PmF3 (No. 139) / r2SCAN / mean Bader basin volume (Pm) 14.4 Å³ / mean Bader basin volume (F) 10.3 Å³
LaScMg2 (No. 225) / r2SCAN / elastic constant (C11) 56.7 GPa / elastic constant (C12) 33.4 GPa / elastic constant (C44) 42.3 GPa
RuPt2Au (No. 166) / r2SCAN / permittivity at 633 nm (ε1) -19 / permittivity at 633 nm (ε2) 28
BaBiF7 (P21/c) / r2SCAN / formation energy -2.81 eV per atom